DFT results

With r2SCAN, we obtain for the (010) orthorhombic ScHfGe4 surface (#38) (11.4 Å film) a surface formation energy of 1.63 J m-2.
Calculations on the (100) monoclinic Ca3PdZn8 surface (#12) (8.7 Å film) with r2SCAN+D3(BJ)-ATM yield a surface formation energy of 1.04 J m-2.
Calculations on the (100) tetragonal Ti2VC3 surface (#139) (9.0 Å film) with HSE06 (remark: doubtful: it includes the strain energy of another functional's geometry) yield a surface formation energy of 3.68 J m-2.
Calculations on the (100) surface of Sr2GeAsSb (P-1) (13.5 Å film) with r2SCAN+D3(BJ)-ATM yield a surface formation energy of 0.61 J m-2.
Calculations on the (110) cubic Y2CuGa surface (#225) (12.3 Å film) with r2SCAN+SOC yield a surface formation energy of 1.15 J m-2.
With PBEsol, we obtain for the (010) orthorhombic Ca2ZrO4 surface (#55) (4.9 Å film) a surface formation energy of 1.21 J m-2.
Calculations on the (001) orthorhombic Ni3Al surface (#59) (4.3 Å film) with r2SCAN yield a surface formation energy of 2.10 J m-2.
Calculations on the (110) surface of VS (Pnma) (8.3 Å film) with PBEsol (remark: doubtful: the cells may differ in a second way, such as a distortion that only some of them made, so their differences needn't come from the stated change) yield a surface formation energy of 1.65 J m-2.
Calculations on the (10-10) hexagonal La3RhPt2Sn3 surface (#189) (13.1 Å film) with PBEsol yield a surface formation energy of 1.24 J m-2.
Calculations on the (100) tetragonal CuGa2AsTe2 surface (#119) (10.4 Å film) with r2SCAN yield a surface formation energy of 0.52 J m-2.
With SCAN+rVV10, we obtain for the (001) monoclinic ordered InAs0.6Sb0.4 surface (#12) (13.1 Å film) (remark: doubtful: it includes the strain energy of another functional's geometry) a surface formation energy of 0.50 J m-2.
Calculations on the (11-20) hexagonal ordered MnCoSi0.5Ge0.5 surface (#187) (7.9 Å film) with r2SCAN (remark: doubtful: it includes the strain energy of another functional's geometry) yield a surface formation energy of 1.63 J m-2.